- (001) WSTe surface (F-43m, #216), 10.2 Å thick film: v2-sregTM work function 4.7 eV